First-principles data

| Formula | Space group | System | Method | Remark | Log10 of the equilibrium pairing constant (the pairs' concentration over the product of the lone atoms', all per host atom, in dilute solution at 100 °C) | Log10 of the equilibrium pairing constant (the pairs' concentration over the product of the lone atoms', all per host atom, in dilute solution at 400 °C) |
|---|---|---|---|---|---|---|
| Mo | Im-3m, #229 | Cu-P complex formed by replacing two Mo atoms with one Cu and one P, periodic simulation cell of 108 sites | PBEsol on rescaled r2SCAN geometries | not checked against measurements; may not be converged with the k-mesh; only an order of magnitude, with no vibrational entropy | 2.9 | 2.0 |
| Cu | Fm-3m, #225 | substitutional-interstitial Co-B pair (Co on the Cu site), periodic simulation cell of 108 sites | PBEsol on rescaled r2SCAN geometries | not checked against measurements; the lone B has another site of nearly the same energy; the functionals find different magnetic states; only an order of magnitude, with no vibrational entropy | 11.2 | 6.5 |
| Rh | Fm-3m, #225 | substitutional-interstitial Cl-O pair (Cl on the Rh site), periodic simulation cell of 108 sites | RPBE on rescaled r2SCAN geometries | not checked against measurements; the interaction reaches far, so further shells and periodic images may matter; only an order of magnitude, with no vibrational entropy | 12.8 | 6.7 |
| Al | Fm-3m, #225 | substitutional-interstitial Co-N pair (Co on the Al site), periodic simulation cell of 108 sites | PBEsol on rescaled r2SCAN geometries | not checked against measurements; may not be converged with the k-mesh; only an order of magnitude, with no vibrational entropy | 1.4 | 1.3 |